Simulation summary

* VNbO5 [P4/nmm]: rSCAN (remark: doubtful: it includes the strain energy of another functional's geometry) formation energy -2.76 eV/atom
* B3AlN3Sb [Pm]: HSE06 (remark: doubtful: it includes the strain energy of another functional's geometry) formation energy -0.29 eV/atom
* Cr2MoVC2 [Pm]: r2SCAN formation energy -0.18 eV/atom
* MnPdO4 [C2/m]: rev-vdW-DF2 formation energy -1.13 eV/atom
* RaNiCl6 [R-3m]: PBEsol formation energy -1.21 eV/atom
* Ga2TeSe4 [C2/m]: optB88-vdW (remark: doubtful: it includes the strain energy of another functional's geometry) formation energy -0.40 eV/atom
* VNb3C3 [R3m]: PBEsol formation energy -0.60 eV/atom
* SrAs4O6Br2 [I4/mmm]: HSE06+D3(BJ) formation energy -1.14 eV/atom
* GaSbSe2Te [P3m1]: r²SCAN+D3(BJ) formation energy -0.32 eV/atom
* CePtGa2 [Cmcm]: PBEsol formation energy -0.85 eV/atom
* Na2CAs2 [I4/mmm]: WC formation energy 0.28 eV/atom
* Sn3S2Te4 [P3m1]: TM (remark: doubtful: it includes the strain energy of another functional's geometry) formation energy -0.24 eV/atom
* Sn2ZnSe3 [Immm]: PET-OMat-S (machine-learned potential) formation energy -0.40 eV/atom
* L21 AlFeNi2: PBEsol formation energy -0.31 eV/atom
* SrIrIn [Pnma]: HSE06 formation energy -0.39 eV/atom
* Al4PtSi [P4/mmm]: LDA formation energy -0.48 eV/atom
* Al2MgSe2S2 [C2]: r2SCAN formation energy -1.27 eV/atom
* Ge5S2SeTe2 [I4mm]: r2SCAN formation energy -0.05 eV/atom
* Ba3As2P [P-62m]: rMS-RPBEl formation energy -1.14 eV/atom
* SiCAs2 [Pmn2_1]: rev-vdW-DF2 formation energy 0.55 eV/atom
* C10H6Br2AgI4N2 [P-1]: optB88-vdW (remark: doubtful: it includes the strain energy of another functional's geometry) formation energy -0.01 eV/atom
* AuAgPt2W2 [Imma]: PBEsol formation energy -0.14 eV/atom
* PdPtCoTe6 [P312]: r2SCAN (remark: doubtful: it includes the strain energy of another functional's geometry) formation energy -0.32 eV/atom
* InAgSe2 [Ama2]: MACE-MPA-0 (machine-learned potential) formation energy -0.40 eV/atom; vs experimental value: InAgSe2 (I-42d): formation enthalpy -241.8 kJ/mol
* HfPdAu6 [C2/m], C2/m order with 83% unlike pairs: r2SCAN formation energy -0.27 eV/atom
* ordered Mg0.5Cd0.5Se [P-6m2]: PBEsol formation energy -0.82 eV/atom
* Zn4Pd6SnPb [C2/m]: SOGGA11 (remark: doubtful: it includes the strain energy of another functional's geometry) formation energy -0.43 eV/atom
* NiTiSi3 [Cmmm]: PBEsol formation energy -0.50 eV/atom
* Hg2Cd2S3Se [Pm]: PET-MAD-S 1.6 (machine-learned potential) formation energy -0.52 eV/atom
* ZnCa2SO6 [R-3]: RPA@r²SCAN (remark: doubtful: it includes the strain energy of another functional's geometry) formation energy -2.07 eV/atom
* IrKSe2 [P-3m1]: GAM formation energy -0.39 eV/atom
* CuNiO6 [R-3]: LDA (remark: doubtful: it includes the strain energy of another functional's geometry) formation energy -0.11 eV/atom